Within RPBE//rev-vdW-DF2, the reaction Ti(CH3)2Cp2(g) + 6 SiH2I2(g) → TiSi2(s) + 6 C2H4(g) + 4 SiI2(g) + 4 HI(g) (remark: this method missed its lab check, putting depositions too far uphill) is found to have a ΔE<sub>el</sub> for the reaction of 6.90 eV, a free energy change of the reaction at 200 °C, 1 bar of each gas of 1.78 eV, a free energy change of the reaction at 300 °C, 1 bar of each gas of 0.72 eV and a free energy change of the reaction at 400 °C, 1 bar of each gas of -0.34 eV.
SiH2 adsorbed on Si-terminated Mo3Si(110) precovered with 14.8 Si per nm² (1.35 nm² cell) was studied in rev-vdW-DF2 (remark: this method missed its lab check on clean surfaces; the surface itself rearranges; an adsorbed state may be short-lived; the layer has a lower arrangement that the search missed), where its E<sub>f</sub> (vs. SiH<sub>4</sub>(g), H<sub>2</sub>(g)) equals -0.66 eV and its weakening of adsorption relative to the clean surface (positive if weaker) equals 0.34 eV.
An O atom (bonded to 4 In; 2.71 Å from the defect) at interstitial H (charge -1; as a hydroxyl; nearest metals In at 2.1 Å, In at 2.4 Å, In at 2.4 Å, In at 2.7 Å and In at 2.8 Å) in amorphous indium gallium oxide with an atomic In:Ga ratio of 2:1 was studied in HSE06 on r2SCAN geometries (remark: such values missed their lab check; a learned potential made the glass; the structure isn't a minimum in HSE06; it may ionize in a larger cell; metals trap two of the electrons, and in HSE06 such forms are almost never as stable as charge +1), where its nuclear quadrupole coupling constant C_Q of ¹⁷O equals 2.65 MHz.
Within r²SCAN, the 12 non-hydroxyl O atoms (those within 4 Å of the defect) at interstitial H (charge +1; as a hydroxyl; nearest metals Ga at 2.5 Å, In at 2.6 Å, Ga at 2.7 Å, In at 2.9 Å and Ga at 2.9 Å) in amorphous In-Ga-Zn oxide (In:Ga:Zn = 2:3:1) (remark: not checked against measurements; a learned potential made the glass; without the cell's charged background, about 0.2 eV higher per unit of positive charge) is found to have a mean initial-state O 1s core-level shift (CLS) in binding energy vs. the same atoms without the defect of 0.05 eV.
A Zn atom (bonded to 5 O; 2.84 Å from the defect) at an O vacancy (charge 0; the missing O was bonded to 2 Ga and 1 Zn; nearest metals Ga at 1.3 Å, Zn at 1.9 Å, Ga at 2.7 Å, Zn at 2.8 Å and In at 3.4 Å) in a-In–Ga–Zn–O with cation ratio In:Ga:Zn = 2:1:2 was studied in HSE06 on r2SCAN geometries (remark: such values missed their lab check; a learned potential made the glass; includes a lasting rearrangement of the glass), where its C_Q (e²qQ/h) of ⁶⁷Zn equals 23.5 MHz.
an extra Ni atom in amorphous SiOₓ with x = 1.5 (mean over cells' lowest sites) was studied in PBEsol on r2SCAN geometries (remark: not checked against measurements; the glass is a bond-switching model; this method may prefer other sites; inside a band), where its trap level E<sub>t</sub> − E<sub>v</sub> (+/2+) equals -0.76 eV and its trap level E<sub>t</sub> − E<sub>v</sub> (0/+) equals -0.06 eV.
Within r2SCAN ΔSCF, a W atom (bonded to 1 O at 2.03 Å, 8 W at 2.58 to 3.26 Å and 1 Al at 3.22 Å; 2.1 Å from the defect's centre; in the electrode's outer plane) at an O vacancy (1.4 Å outside the electrode's outer plane) in a stack of amorphous Al<sub>2</sub>O<sub>3</sub> capacitor with W(110) electrodes and 6.2 excess O atoms per nm² (remark: atoms' shifts narrowly missed their lab check; one small model of the interface; the stack has a lower, rebuilt form) is found to have a Fermi-level-referenced W 4f7/2 binding energy (calibrated with one measured line) of 30.99 eV and a W 4f BE shift vs. the mean BE inside the defect-free electrode of -0.13 eV.
An ordered monolayer of the amine C10H6F17N (R-NH2 → RNH2*, R = 1H,1H,2H,2H-perfluorodecyl) on clean Ag(111) single-crystal surface (2.78 molecules/nm², 1 per cell) was studied in BEEF-vdW on rev-vdW-DF2 geometries (remark: not checked against measurements), where its per-molecule reaction energy ΔE<sub>r</sub> (from the uncoated surface and gaseous reactant, ΔE<sub>r</sub> < 0 favorable) equals -1.07 eV and its substrate workfunction (WF) before SAM deposition equals 4.65 eV.
An O atom (bonded to 2 Ga and 1 Zn; 2.93 Å from the defect) at an O vacancy (charge 0; the missing O was bonded to 2 Ga and 1 Zn; nearest metals Ga at 1.2 Å, Ga at 1.7 Å, Zn at 2.7 Å, Ga at 3.1 Å and Zn at 3.3 Å) in amorphous gallium zinc oxide with an atomic Ga:Zn ratio of 1:1 was studied in LAK on r2SCAN geometries (remark: such values missed their lab check; a learned potential made the glass; the sign means little, as η is near 1), where its nuclear quadrupole coupling constant C_Q of ¹⁷O equals -4.31 MHz.
gaseous CoF(CO) (name: carbonylfluorocobalt) was studied in binary-encounter-Bethe (BEB) theory on Hartree-Fock orbitals with an ωB97M-V threshold (remark: not checked against measurements), where its Maxwellian-averaged ionization rate coefficient at an electron temperature of 2 eV equals 7.2e-17 m³/s.
Within PBEsol ΔSCF on r2SCAN+rVV10 geometries, a surface N atom (bonded to H and 2 Si; 0.1 Å below the adsorbate-free surface's top heavy atom) beside reacted HBr (split into Br (on Si) and H (on N)) on beta-Si<sub>3</sub>N<sub>4</sub> (10-10) (clean surface) (adsorption density 0.76 nm⁻²) (remark: its lab check passed, but had no case like this; other products may be lower) is found to have a BE(N 1s) relative to E<sub>vac</sub> of the surface prior to adsorption (single-line experimental calibration) of 403.48 eV and a N 1s CLS relative to the substrate component of -0.18 eV.
Within LAK on r2SCAN geometries, InP (space group F-43m) doped with Ca to 1.2×10²¹ cm⁻³ (6.25% substitution of In) (periodically repeated neutral impurity, at the pure host's r2SCAN+rVV10 lattice constants, SOC not included) (remark: not checked against measurements) is found to have a ratio of doped to pristine band group velocity at the Fermi level, with supercell folding corrected for of 0.72, an unfolded-band spectral weight at k<sub>F</sub> of 76 %, a Ca character of the band at the Fermi surface of 3.7 % and a fraction of the band on the replaced host atom prior to doping, at the Fermi surface of 1.7 %.